formula  space group  case  theory  result
Al$_2$Hf$_5$N$_3$  R$\bar{3}$m, rhombohedral  -  HSE03  density of states within about 0.2 eV of the Fermi level 0.282 states/eV per atom
Ni$_3$Ti$_5$  P4/mmm, tetragonal  -  DFT (r2SCAN)  density of states within about 0.2 eV of the Fermi level 0.973 states/eV per atom
CdO  Fm-3m  -  AM05  density of states within about 0.2 eV of the Fermi level 0.247 states/eV per atom; mean Fermi velocity 2.230 10⁵ m/s
FeIrPd$_6$  P4/mmm, tetragonal  -  PBEsol+SOC  density of states within about 0.2 eV of the Fermi level 1.214 states/eV per atom; largest spin moment on one atom 3.226 μB; largest orbital moment on one atom, in size 0.030 μB
Si$_2$Ta$_2$Ti  P4/mbm, tetragonal  -  DFT (r2SCAN)  density of states within about 0.2 eV of the Fermi level 0.250 states/eV per atom
Co$_2$S  Cmcm, orthorhombic  -  DFT (LDA)  density of states within about 0.2 eV of the Fermi level 0.932 states/eV per atom
SnTa$_2$W$_3$  Cmmm, orthorhombic  -  BEEF-vdW  density of states within about 0.2 eV of the Fermi level 0.619 states/eV per atom
anti-CdI2-type Ti2O  P-3m1  +2.25% shear strain between [0001] and [1-100]  DFT (PBEsol)  density of states within about 0.2 eV of the Fermi level 0.366 states/eV per atom; mean Fermi velocity 3.686 10⁵ m/s; energy relative to the unstrained cell 2.032 meV/atom; shear stress 2.397 GPa
As$_2$In$_5$N$_2$Sb  Cm, monoclinic  -  r2SCAN-L  density of states within about 0.2 eV of the Fermi level 0.101 states/eV per atom
Co$_4$Ni$_3$Pd$_2$Pt  P4mm, tetragonal  -  DFT (PBEsol)  density of states within about 0.2 eV of the Fermi level 1.312 states/eV per atom; spin polarisation near the Fermi level -70.23 %; largest spin moment on one atom 1.865 μB
NiAs-type ScTe  P6$_3$/mmc, hexagonal  -1.5% biaxial strain in the (10-10) plane  vdW-DF3-opt1  density of states within about 0.2 eV of the Fermi level 0.809 states/eV per atom; energy relative to the unstrained cell 4.519 meV/atom; mean in-plane stress, positive in tension -1.815 GPa
UV$_2$  Fd$\bar{3}$m, cubic  +4.5% uniaxial strain along [001], other dimensions held  r2SCAN+SOC  density of states within about 0.2 eV of the Fermi level 1.902 states/eV per atom; energy relative to the unstrained cell 22.34 meV/atom; uniaxial stress, positive in tension 9.228 GPa
CdSSn  P3m1, trigonal  -1.2% biaxial strain in the (0001) plane  mTASK  density of states within about 0.2 eV of the Fermi level 0.281 states/eV per atom; mean Fermi velocity 8.252 10⁵ m/s
Al$_3$Si$_2$Y$_2$  C2/m, monoclinic  -3.6% biaxial strain in the (100) plane  DFT (r2SCAN)  density of states within about 0.2 eV of the Fermi level 0.279 states/eV per atom; energy relative to the unstrained cell 35.72 meV/atom; mean in-plane stress, positive in tension -8.739 GPa
C$_3$GeSi  Imm2, orthorhombic  at 2.5 GPa  GFN1-xTB (tight binding)  density of states within about 0.2 eV of the Fermi level 0.064 states/eV per atom
Al$_5$CoIr$_4$  P4/mmm, tetragonal  +1.2% biaxial strain in the (001) plane  DFT (PBEsol)  density of states within about 0.2 eV of the Fermi level 0.236 states/eV per atom; spin polarisation near the Fermi level 3.04 %; largest spin moment on one atom 0.425 μB; energy relative to the unstrained cell 4.738 meV/atom; mean in-plane stress, positive in tension 4.854 GPa
Ba$_2$CuPt  R3m, rhombohedral  -  HISS  density of states within about 0.2 eV of the Fermi level 0.718 states/eV per atom; mean Fermi velocity 4.044 10⁵ m/s
WRh2Al  P4/mmm  -2% biaxial strain in the (100) plane  DFT (r2SCAN)  density of states within about 0.2 eV of the Fermi level 0.265 states/eV per atom; mean Fermi velocity 6.862 10⁵ m/s; energy relative to the unstrained cell 19.32 meV/atom; mean in-plane stress, positive in tension -11.65 GPa
V5CoGe2  P-4m2  -  DFT (r2SCAN)  density of states within about 0.2 eV of the Fermi level 0.754 states/eV per atom
hcp Al  P63/mmc  +5.4% shear strain between [0001] and [11-20]  GW (G0W0@PBEsol)  density of states within about 0.2 eV of the Fermi level 0.408 states/eV per atom; mean Fermi velocity 14.14 10⁵ m/s
Nb$_7$Si  I4/mmm, tetragonal  on the lattice of V7Si  DFT (LDA)  density of states within about 0.2 eV of the Fermi level 0.802 states/eV per atom
Al$_4$Ru$_2$TaTi  P4mm, tetragonal  -  DFT (PBEsol)  density of states within about 0.2 eV of the Fermi level 0.690 states/eV per atom
Be$_2$HgSeTe$_2$  C222, orthorhombic  -  DFT (PBEsol)  density of states within about 0.2 eV of the Fermi level 0.046 states/eV per atom
ReNiSn  F-43m  -  WC  density of states within about 0.2 eV of the Fermi level 1.254 states/eV per atom; mean Fermi velocity 2.193 10⁵ m/s; spin polarisation near the Fermi level -41.36 %; largest spin moment on one atom 1.395 μB